gas-phase dissociation SiH2Et → SiHEt + H | B2GP-PLYP-D3(BJ)//ωB97X-D3(BJ) (remark: not checked against measurements) | energy required to break the bond at T = 0 K 2.93 eV
Co(0001) (clean surface), ordered monolayer of the thiol C11H24OS (R-SH → RS* + ½ H2, R = 11-hydroxyundecyl), 3.81 molecules per square nanometre, with 1 in the computational cell | optB88-vdW on rev-vdW-DF2 geometries (remark: this kind of calculation missed its lab check; such changes were mostly too negative; noisy by about 0.05 eV) | WF shift vs. uncoated substrate -2.65 eV